Calculated properties

formula, space group, system, functional, remark, result, observed
monoclinic Ru2O3, #15, -, HSE12s+SOC, -, D(E) averaged from about 0.2 eV below to about 0.2 eV above EF 0.258 states/eV per atom, -
tetragonal Mg2LiNTe, #123, -, DFT-PBEsol, without LO-TO splitting, highest optical phonon frequency at Γ 510 1/cm, -
tetragonal CuRh2Ti, #123, -, DFT-PBEsol, -, B0 227 GPa, -
rhombohedral ordered Mg0.75Cd0.25Se, #166, -, PBEsol+D3(BJ), doubtful: it includes the strain energy of another functional's geometry, ΔHf -1.12 eV/atom, -
rhombohedral ScTlF6, #148, at 20 GPa, hybrid DFT (HSE06), -, atomic volume 11.5 Å³ per atom, -
Zn4Cu, I4/mmm, on the lattice of Pt4Cu, hybrid DFT (HSE06), -, theoretical band-gap energy 0.00 eV, -
tetragonal AgBaGe3, #107, -, DFT (r2SCAN), -, ab-plane electron-phonon resistivity at room temperature 14.30 uOhm cm; phonon resistivity ρph parallel to c at room temperature 107.8 uOhm cm; electron-phonon coupling constant λ 0.386; mean free path le of conduction electrons at room temperature 10.63 nm, -
Pb4MgS5, R-3m, on the lattice of Pb4CdS5, DFT-PBEsol, -, softest optical mode frequency at q = 0 (negative if unstable) 33.69 1/cm, -
monoclinic BiGaSr2O6, #12, on the lattice of Sr2AuBiO6, DFT-PBEsol, -, theoretical band-gap energy 0.47 eV, -
wurtzite HgSe, -, -, hybrid DFT (HSE06), -, theoretical band-gap energy 0.00 eV, HgSe (F-43m): band gap 0.0 eV (zero-gap material)
tetragonal GaAgY2, #123, -, DFT-PBEsol, -, ΔHf -0.50 eV/atom, -
rhombohedral Li2NaAs, #160, -, SG4, -, softest optical mode frequency at q = 0 (negative if unstable) 107.8 1/cm, -
tetragonal BiIn2AgS2, #119, -, r2SCAN+D3(BJ), -, D(E) averaged from about 0.2 eV below to about 0.2 eV above EF 0.107 states/eV per atom, -
trigonal MgCaS2O8, #164, -, DFT (LDA), -, ΔHf -2.48 eV/atom, -
Ca2PbBr6, C2/m, +2.4% biaxial strain in the (001) plane, TASK, -, theoretical smallest valence-to-conduction band gap at the same k-point 4.982 eV, -
Rh2As, Fm-3m, -, DFT-PBEsol, -, electron-phonon resistivity at 300 K 4.4 uOhm cm, -